Calculated properties

- Mg₂GaPN₄ (space group Pmn2₁), V_N⁰: r2SCAN meta-GGA total magnetic moment change ΔM upon vacancy formation 1 μB
- Sr₂Bi₂S₅ (space group P-3m1), V_S⁰: r2SCAN+rVV10 total magnetic moment change ΔM upon vacancy formation 0.00 μB
- Hg₂CdI₆ (space group C2/c), V_I⁰: r2SCAN+rVV10 total magnetic moment change ΔM upon vacancy formation 1 μB
- double perovskite La₂CoIrO₆, V_O⁰: r2SCAN meta-GGA total magnetic moment change ΔM upon vacancy formation 0.00 μB
- Mn₄Ta₂O₉ (space group P-3c1), V_O⁰: r2SCAN meta-GGA total magnetic moment change ΔM upon vacancy formation 0.00 μB
- ordered PtSe₀.₅S₀.₅ (space group P-4m2), V_Pt⁰: r2SCAN meta-GGA total magnetic moment change ΔM upon vacancy formation 0.00 μB
- PbY₄N₃ (space group P6₃/mmc), V_N⁰: r2SCAN meta-GGA total magnetic moment change ΔM upon vacancy formation 0.00 μB
- ZnHf4N3 (space group P63/mmc), neutral N vacancy: r2SCAN meta-GGA total magnetic moment change ΔM upon vacancy formation 0.00 μB